First-principles data

r2SCAN run on a-Se0.35As0.29Ge0.18S0.18 (remark: a learned potential made the glass) finished: DC dielectric constant = 10.081
r2SCAN+rVV10 run on amorphous silicon calcium oxynitride (Si0.89Ca0.11O0.72N0.78) (remark: a learned potential made the glass; this method failed its lab check; its conductivities tend to be low) finished: harmonic (Allen-Feldman) thermal conductivity at 600 K = 1.35 W/(m K)
r2SCAN+rVV10 run on a-Sn0.42Mg0.3Zr0.2Zn0.08Ox (remark: a learned potential made the glass) finished: amorphous limit of thermal conductivity (Cahill–Pohl) at 300 K = 1.0 W/(m K), high-T Cahill-Watson-Pohl minimum thermal conductivity = 1.2 W/(m K), longitudinal speed of sound = 5.73 km s⁻¹, shear wave velocity = 2.97 km s⁻¹
r2SCAN+rVV10 run on a-Si0.76B0.24Ox (remark: a learned potential made the glass) finished: electronic dielectric constant = 2.17, relative permittivity ε_r (static) = 3.78
r2SCAN run on amorphous Fe76B12Hf12 (remark: a learned potential made the glass) finished: harmonic specific heat at 500 K = 0.366 J/(g K), harmonic specific heat at 600 K = 0.371 J/(g K)
r2SCAN run on Cu0.66Si0.34 metallic glass (remark: a learned potential made the glass; some cells are partly ordered; this method failed its lab check) finished: total thermal conductivity at 100 K = 2.60 W/(m K), total thermal conductivity at 150 K = 3.70 W/(m K), total thermal conductivity at 200 K = 4.71 W/(m K), total thermal conductivity at 250 K = 5.68 W/(m K), total thermal conductivity at 400 K = 8.42 W/(m K), total thermal conductivity at 500 K = 10.2 W/(m K)
r2SCAN+rVV10 run on a-Se0.34Ge0.22Sb0.22Te0.22 (remark: a learned potential made the glass; this method failed its lab check; its conductivities tend to be low) finished: harmonic (Allen-Feldman) thermal conductivity at 100 K = 0.143 W/(m K), harmonic (Allen-Feldman) thermal conductivity at 150 K = 0.150 W/(m K), harmonic (Allen-Feldman) thermal conductivity at 200 K = 0.153 W/(m K), harmonic (Allen-Feldman) thermal conductivity at 250 K = 0.154 W/(m K), harmonic (Allen-Feldman) thermal conductivity at 400 K = 0.156 W/(m K), harmonic (Allen-Feldman) thermal conductivity at 500 K = 0.156 W/(m K)
r2SCAN run on Fe0.43Co0.32B0.25 metallic glass (remark: a learned potential made the glass) finished: harmonic specific heat at 100 K = 0.227 J/(g K), harmonic specific heat at 150 K = 0.331 J/(g K), harmonic specific heat at 200 K = 0.396 J/(g K), harmonic specific heat at 250 K = 0.438 J/(g K), harmonic specific heat at 300 K = 0.466 J/(g K), harmonic specific heat at 400 K = 0.498 J/(g K)